Calculated properties

## Y2ScInN4 in C2/m, +1.2% uniaxial strain along [001]
DFT (LDA) results
computed direct band gap: 1.377 eV